Calculated properties

At the optB88-vdW//rev-vdW-DF2 level, CH3CH2CH3 adsorbed on the Ru(0001) surface (remark: the same calculation in rev-vdW-DF2 missed its lab check) shows an adsorption energy E_ads (negative = bound) of -0.47 eV and a ΔE_f [CH4(g)/H2(g) reference] of 0.86 eV.